{"compound": "La₂RuPt₃Ga₄", "space_group": "P4̄m2, #115", "method": "r²SCAN", "absorption cross section per particle volume (C_abs/V) for a small sphere immersed in water, 400 to 700 nm [μm²/μm³]": 19, "absorption cross section per particle volume (C_abs/V) for a small sphere immersed in water, 700 to 1350 nm [μm²/μm³]": 5.4}
{"compound": "Sc₂Rh₃Si₅", "space_group": "Ibam, #72", "method": "r²SCAN", "absorption cross section per particle volume (C_abs/V) for a small sphere immersed in water, 400 to 700 nm [μm²/μm³]": 13, "absorption cross section per particle volume (C_abs/V) for a small sphere immersed in water, 700 to 1350 nm [μm²/μm³]": 6.9}